First-principles data

r2SCAN predicts that a dilute Nb solute in η-carbide-type Ti3Cu3O (remark: it replaces Ti) has a heat of solution at saturation of 0.50 eV and a change of volume of 2.1 Å³ per solute atom.

r2SCAN predicts that a dilute Pd solute in NbAs in I4_1md (remark: it replaces Nb) has a heat of solution at saturation of 1.82 eV and a change of volume of 1.5 Å³ per solute atom.

r2SCAN predicts that a dilute V solute in ZrCu4Ag in F-43m (remark: it replaces Ag) has a heat of solution at saturation of 0.18 eV, a change of volume of 0.3 Å³ per solute atom and a solute moment of 2.6 μB.

r2SCAN gives a dilute Cu solute in Fe4Pt in I4/m (remark: it replaces Pt) a heat of solution at saturation of 0.48 eV and a change of volume of -3.3 Å³ per solute atom.